DFT results

According to HSE06 hybrid DFT, Ca6NiCu5As6 (space group Amm2) has a density of 4.81 g/cm³ and an energy above competing phases of 172 meV/atom.
At the r2SCAN meta-GGA level, As2 K1 Li1 Mn2 (space group P4/nmm) shows a density of 3.95 g/cm³, an energy above competing phases of 3 meV/atom and a cohesive energy of 3.14 eV/atom.
At the r2SCAN+rVV10 level, Ba2 O7 Sr1 Ti2 (space group I4/mmm) shows a density of 5.75 g/cm³, an energy above competing phases of 7 meV/atom and a cohesive energy of 6.44 eV/atom.
According to r2SCAN meta-GGA, Co1 Cu4 Ni3 V4 (space group P2/m) has a density of 8.30 g/cm³, an energy above competing phases of 62 meV/atom, a cohesive energy of 4.48 eV/atom and a states at Fermi level of 0.69 per eV per atom.
According to r2SCAN+rVV10, Ag1 Rh1 S2 (space group P3m1) has a density of 6.39 g/cm³, an energy above competing phases of 48 meV/atom and a cohesive energy of 4.19 eV/atom.
At the r2SCAN+rVV10 level, K3Zn2TaTe6 (space group I4/mcm) shows a density of 5.18 g/cm³, an energy above competing phases of 77 meV/atom and a cohesive energy of 3.19 eV/atom.
At the r2SCAN meta-GGA level, TiCuSi (space group P-62m) shows a density of 5.65 g/cm³, an energy above competing phases of 25 meV/atom, a cohesive energy of 4.96 eV/atom and a states at Fermi level of 0.26 per eV per atom.
According to r2SCAN meta-GGA, PaGe2 (space group Fddd) has a density of 9.97 g/cm³, an energy above competing phases of 235 meV/atom, a cohesive energy of 4.96 eV/atom and a states at Fermi level of 1.12 per eV per atom.
According to r2SCAN+rVV10, BiRuO3(SeO4) (space group P-3) has a density of 5.77 g/cm³, an energy above competing phases of 72 meV/atom and a cohesive energy of 4.17 eV/atom.
At the r2SCAN+rVV10 level, Ir1 La2 Si3 (space group Fmmm) shows a density of 7.10 g/cm³, an energy above competing phases of 9 meV/atom, a cohesive energy of 6.07 eV/atom and a states at Fermi level of 0.31 per eV per atom.
According to r2SCAN meta-GGA, Cr7 O32 Os1 Pb8 (space group P1) has a density of 6.35 g/cm³ and an energy above competing phases of 13 meV/atom.
According to r2SCAN+U, Mo1 O5 V1 (space group C2/m) has a density of 4.09 g/cm³ and an energy above competing phases of 38 meV/atom.